According to LDA, LiSbO<sub>2</sub> [P3m1] (at 4 GPa) (remark: doubtful: the gap is so narrow that the bands may be inverted) has a hole eff. mass (directional harmonic avg.) of 0.121 m_0.